First-principles data

the reaction N2H4* → 2 NH2* on Ir(211) precovered with 1.6 acac per nm², 1.82 nm² cell, acac: acetylacetonate
functional: harmonic transition-state theory on optB88-vdW//rev-vdW-DF2
remark: the same calculation in rev-vdW-DF2 missed its lab check on clean surfaces' barriers; the layer has a lower arrangement that the search missed; the layer rearranges into a higher form than its reference, and a lower one may exist; the search may have missed a lower arrangement of the layer; any barrier to entering the layer is left out
log10(reaction probability per collision from the gas) at 300 °C, site blocking by the layer ignored: 0.0

a shorted capacitor of wurtzite Al0.67Sc0.33N (0001) between Mo(110) electrodes, 8 cation planes thick, ordered alloy with zigzag chains of the rarer cation, bcc Mo strained to fit the film, abrupt single-domain model, with Hf in place of all the outermost cations at its top interface, polarized away from the top interface, at the interface that the polarization points toward
functional: r2SCAN+rVV10
remark: not checked against measurements
vertical distance between the outermost film cations and the electrode's surface plane: 2.59 angstrom
buckling Δz of the first electrode plane: 0.41 angstrom
net Bader charge on the half of the electrode adjacent to the interface: -3.24 e/nm²
average Bader charge of the film's outermost N atoms: -2.21 e
maximum vertical offset Δz of the film's N from its outermost cations (positive toward the electrode): -0.35 angstrom

bare Mo(110), band of the C-H stretch of CH bonded to two C and O (one mode per cell) at the reacting site after the step AlMe2(OiPr) → AlMe(OiPr)* + Me*, 1.1 nm² cell
functional: rev-vdW-DF2
remark: the product may have lower forms
avg. bond length (stretching bonds): 1.123 angstrom

Ni(dmap)2 adsorbed on Ni/Si-terminated NiSi(111) precovered with 7.8 Ni per nm², 1.54 nm² cell, dmap: 1-dimethylamino-2-propoxide
functional: rev-vdW-DF2
minimum Ni-Ni bond length between adsorbate and surface: 2.41 angstrom
shortest adsorbate-to-substrate Ni–Si bond distance: 2.56 angstrom
shortest adsorbate-to-substrate O–Ni bond distance: 1.91 angstrom
shortest adsorbate-to-substrate O–Si bond distance: 1.78 angstrom
intra-adsorbate C–C bond length: 1.52 angstrom
maximum Ni-O bond length within the adsorbate: 1.95 angstrom

bare Cu(100) surface, surface Cu atom (bonded to 8 Cu, and to C of the adsorbate; level with the adsorbate-free surface's top heavy atom; one of 4 alike) beside reacted Mo(CO)6 (split into C5MoO5 (on Cu) and CO (on Cu)), adsorbate coverage of 0.99 per nm²
functional: r2SCAN on r2SCAN+rVV10 geometries
remark: other products may be lower
ground-state Bader charge of Cu: 0.12 e
net Bader charge of the core-ionized copper atom, core-hole charge included: 0.58 e

zinc-blende AlAs (F-43m), vacancy of As, net spin 1 μB at charge +2 and 0 μB at charge +1
functional: HSE
remark: one charge is never the lowest (negative U)
(2+/+) CTL above the VBM: 0.20 eV
(2+/+) CTL below the CBM: 1.89 eV

a single Ge adatom on Si(111), with one F on each top Si atom
functional: transition-state theory on HSE06//r2SCAN+rVV10 with r2SCAN+rVV10's prefactor
remark: the same calculation in r2SCAN+rVV10 missed its lab check on barriers; the adatom is metastable, as it's lower once it enters or rearranges the surface; an idealized termination
adatom hop rate per path along the easy diffusion direction at 25 °C: 2.7e+09 s⁻¹
adatom hop rate per path along the easy diffusion direction at 100 °C: 9.8e+09 s⁻¹
adatom hop rate per path along the easy diffusion direction at 250 °C: 4.3e+10 s⁻¹

a-InGaZnO (In:Ga:Zn = 1:1:2), H atom (neighbours Zn at 1.67 Å (which has 3 O), Zn at 1.87 Å (4 O), Zn at 2.01 Å (3 O); nearest O at 2.46 and 2.55 Å) at an O vacancy with one H 2.1 Å away (charge -1; as H on metal; the missing O was bonded to 1 Ga and 3 Zn; the metals nearest to the vacant site are Ga at 1.5 Å, Zn at 1.7 Å, Zn at 1.8 Å, Zn at 2.0 Å and Zn at 3.3 Å)
functional: r²SCAN
remark: such values missed their lab check, which had only other elements; a learned potential made the glass; it may ionize in a larger cell; metals trap two of the electrons, and in HSE06 such forms are almost never as stable as charge +1
C_Q (e²qQ/h) of ²H: 0.032 MHz
asymmetry parameter of the nuclear quadrupole interaction: 0.71